We ran r²SCAN+rVV10 on a free-standing (111) slab of polar orthorhombic (Pca21) ZrO2 with 5 cation layers (polar axis c, in-plane lattice relaxed, with areas as cut, with 1 × (OH⁻ added on the positive face and H⁺ added on the negative face) per 46 Å² cell) (remark: not checked against measurements; sensitive to the arrangement of H) and found that its vacuum level offset ΔE_vac (positive polar face minus negative polar face) is -0.04 eV and its change in ionization potential relative to the bare film (from the bulk VBM, averaged over both surfaces) is -0.93 eV.